Simulation summary

HfPd7 (Fm-3m), at 3 GPa by GGA-PBEsol → atomic volume 14.8 Å3/atom